Within DFT-PBEsol, vanadium incorporated on the Ta sublattice in rhombohedral TiTaC₂ in R-3m (1 of 7 replaced) is found to have a substitution energy E_sub of 0.67 eV.
Within DFT-PBEsol, S incorporated on the N sublattice (next to 3 Si) in hexagonal Sn₃Si₃N₈ in P-6 (1 of 16 replaced) is found to have a substitution energy E_sub of 3.04 eV.
Within DFT-r2SCAN, Si incorporated on the B sublattice in α-Li₃BN₂ (1 of 4 replaced) is found to have a substitution energy E_sub of 3.02 eV.
Sb incorporated on the Se sublattice in cubic KNaSe in F-43m (1 of 8 replaced) was studied in r2SCAN+D3(BJ), where its substitution energy E_sub equals 3.28 eV.
Br substituting for Te in Ca3CTe in Pm-3m (1 in 7) was studied in DFT-PBE, where its substitution energy E_sub equals 0.85 eV.
Within DFT-r2SCAN, a substitutional Si impurity in black As (1 of 24 replaced) (remark: doubtful: it includes the strain energy of another functional's geometry) is found to have a substitution energy E_sub of 0.90 eV.
Within DFT-PBE, Cd substituting for In (next to 3 As and 1 P) in In2PAs in R3m (under +3% of biaxial strain in the (0001) plane ({111} on the underlying cubic axes), 1 in 14) is found to have a substitution energy E_sub of 0.92 eV.
Within DFT-r2SCAN, Ag incorporated on the Si sublattice (site 2 of 2) in orthorhombic GeSi₃O₈ in Immm (1 of 9 replaced) (remark: doubtful: it includes the strain energy of another functional's geometry) is found to have a substitution energy E_sub of 10.96 eV.
Within DFT-r2SCAN, La incorporated on the Ta sublattice in a sheet of TaWS₄ (1 of 6 replaced) is found to have a substitution energy E_sub of 1.15 eV.
Within r2SCAN+rVV10, Si substituting for P (next to 2 Cd and 2 Ta) in Cd2GaTaP4 in Pmm2 (1 in 16) is found to have a substitution energy E_sub of 2.25 eV.
In incorporated on the Pt sublattice in trigonal ZrPtSe₄ in P-3m1 (1 of 4 replaced) was studied in PET-MAD-S 1.6 (machine-learned potential) (remark: doubtful: it includes the strain energy of another functional's geometry), where its substitution energy E_sub equals 0.26 eV.
P incorporated on the S sublattice (site 3 of 3) in trigonal Sn₂S₃Se in P3m1 (1 of 12 replaced) was studied in PET-OMat-S+D3(BJ) (machine-learned potential), where its substitution energy E_sub equals 1.87 eV.
Within revPBE+D3(BJ), Cu incorporated on the Zn sublattice in schafarzikite-type ZnSb₂O₄ (1 of 4 replaced) is found to have a substitution energy E_sub of 2.54 eV.
Within DFT-PBE, Au incorporated on the Ni sublattice in tetragonal PdNi₂ in I4/mmm (1 of 18 replaced) is found to have a substitution energy E_sub of 0.23 eV.
S incorporated on the Se sublattice in naumannite (Ag₂Se) (1 of 8 replaced) was studied in BLYP+D3 (remark: doubtful: it includes the strain energy of another functional's geometry), where its substitution energy E_sub equals -0.08 eV.
Cu substituting for Cd in CdAl2HfO6 in P-3m1 (1 in 4) was studied in DFT-PBE, where its substitution energy E_sub equals 2.03 eV.
Within PBE+D3(BJ), Sb incorporated on the W sublattice in hexagonal WMoS₄ in P-6m2 (1 of 4 replaced) is found to have a substitution energy E_sub of 5.45 eV.
Pb incorporated on the Ti sublattice in rhombohedral TiAlO₃ in R-3 (1 of 8 replaced) was studied in DFT-r2SCAN (remark: doubtful: it includes the strain energy of another functional's geometry), where its substitution energy E_sub equals 5.83 eV.
Ta incorporated on the Nb sublattice in Heusler NbRu₂Al (1 of 8 replaced) was studied in DFT-r2SCAN, where its substitution energy E_sub equals -0.30 eV.
Bi incorporated on the Ge sublattice in tetragonal GeSiO₄ in I4₁md (1 of 6 replaced) was studied in SCAN (remark: doubtful: it includes the strain energy of another functional's geometry), where its substitution energy E_sub equals 6.38 eV.
Within DFT-r2SCAN, Ba substituting for La in La2Mg17 in R-3m (1 in 4) is found to have a substitution energy E_sub of 0.27 eV.
Within r2SCAN+D4, Te incorporated on the Sb sublattice in monoclinic In₃AsSb₂ in Cm (1-in-10 doping, with +2.25% equibiaxial strain parallel to (001)) (remark: doubtful: it includes the strain energy of another functional's geometry) is found to have a substitution energy E_sub of -0.22 eV.
Within MACE-MPA-0 (machine-learned potential), O substituting for N (site 8 of 8) in Si5GeN8 in Cc (1 in 16) is found to have a substitution energy E_sub of -1.64 eV.
Within DFT-PBEsol, Sc incorporated on the Al sublattice in trigonal AgAlS₂ in P3m1 (1 of 9 replaced) is found to have a substitution energy E_sub of -1.87 eV.
Within PET-MAD-S 1.6 (machine-learned potential), Ga substituting for Si in SnSiGe2 in R3m (1 in 7) is found to have a substitution energy E_sub of -0.51 eV.
Within MS2, Rb incorporated on the K sublattice in hexagonal KAu₅ in P6/mmm (1 of 6 replaced) (remark: doubtful: it includes the strain energy of another functional's geometry) is found to have a substitution energy E_sub of 0.24 eV.
As incorporated on the C sublattice (site 1 of 4) in trigonal SnSi₃C₄ in P3m1 ((0001) biaxial strain ε_∥ = -1.5% (ordered-cell indexing), 1 of 16 sublattice sites) was studied in optB88-vdW (remark: doubtful: it includes the strain energy of another functional's geometry), where its substitution energy E_sub equals 4.04 eV.
Within DFT-r2SCAN, Y incorporated on the Zr sublattice in rhombohedral HfZrC₂ in R-3m (+1% biaxial strain in the (0001) plane (cubic {111}), 1 in 8 substituted) is found to have a substitution energy E_sub of 1.78 eV.
Within PET-OMat-S (machine-learned potential), Ga substituting for Sn in TiSnS2Te2 in P3m1 (1 in 4) (remark: doubtful: it includes the strain energy of another functional's geometry) is found to have a substitution energy E_sub of -0.45 eV.
Within PET-MAD-S 1.6 (machine-learned potential), Al incorporated on the Sc sublattice in monoclinic YSc₂N₃ in C2/m (1 of 10 replaced) is found to have a substitution energy E_sub of 2.59 eV.
Within PET-OMat-S+D3(BJ) (machine-learned potential), Sn incorporated on the Ti sublattice in trigonal HfTiS₄ in P-3m1 (1 of 4 replaced) is found to have a substitution energy E_sub of 2.91 eV.
Within MACE-MPA-0 (machine-learned potential), C incorporated on the N sublattice (site 2 of 2) in monoclinic Hf₂TiN₃ in C2/m (1 of 15 replaced) is found to have a substitution energy E_sub of 1.22 eV.